Calculated properties

anisotropic Eliashberg theory in r2SCAN gives LuSc$_{3}$Mo$_{4}$C$_{8}$ (P$\bar{3}$m1) a superconducting transition temperature from anisotropic Eliashberg theory with the r2SCAN functional of 42.4 K.